wurtzite MgO (P63mc) by HSE06 → computed lowest direct band-gap energy E_dir 5.095 eV; vs measured: MgO (Fm-3m): band gap 7.6 eV
diamond-cubic Ge (Fd-3m), (001) surface, 13.0 Å film, hydrogen-capped by PBEsol (remark: doubtful: it includes the strain energy of another functional's geometry) → surface formation energy with respect to the bulk and H2 molecules 0.387 J m-2